1. Li₆LaCeBi₄ (C2/m): r2SCAN (remark: doubtful: it includes the strain energy of another functional's geometry) energy of mixing from Li3CeBi2 and Li3LaBi2 in the P-3m1 structure -0.213 meV/atom